Calculated properties

We ran r2SCAN+rVV10 on C11H24BrNO2 (space group P-1) and found that its mean Bader charge (C) is 0.24 e, its mean Bader charge (H) is 0.06 e, its mean Bader charge (O) is -1.22 e, its mean Bader charge (N) is -1.02 e and its mean Bader charge (Br) is -0.73 e.
When Ba3MgAu3 (space group C2/m) is calculated with r2SCAN meta-GGA, the volume is 32.2 Å³/atom.
When C16H18ClNO3 (space group P21) is calculated with r2SCAN+rVV10, the quadrupole coupling size (Cl) is 68.7 MHz and the highest NQR line (Cl) is 34.4 MHz.
When ScMgAg (space group P-62m) is calculated with r2SCAN meta-GGA, the reflectance (450 nm) is 52 %, the reflectance (550 nm) is 61 %, the reflectance (633 nm) is 65 % and the reflectance (650 nm) is 65 %.
When Ca3GaP3 (space group Cmce) is calculated with HSE06 hybrid DFT, the computed band gap is 1.33 eV.
We ran r2SCAN meta-GGA on Ba3SrPa2O9 (space group C2) and found that its mean Bader basin volume (Ba) is 24.9 Å³, its mean Bader basin volume (Sr) is 16.4 Å³, its mean Bader basin volume (Pa) is 15.7 Å³ and its mean Bader basin volume (O) is 15.7 Å³.
We ran r2SCAN+rVV10 on Y6Te3SeS2 (space group C2/m) and found that its unscreened plasma energy of free electrons is 2.58 eV, its least unscreened plasma energy over polarisations is 1.24 eV, its lowest plasmon is 16.62 eV, its plasmonic quality −ε1/ε2 at 633 nm is 0.09, its sunlight absorbed by an opaque piece is 49 % and its daylight through a 10 nm film is 44 %.
We ran r2SCAN meta-GGA on Sr2ScPt4Zn3 (space group P-4m2) and found that its mean Bader charge (Sr) is 1.41 e, its mean Bader charge (Sc) is 1.59 e, its mean Bader charge (Pt) is -1.27 e and its mean Bader charge (Zn) is 0.22 e.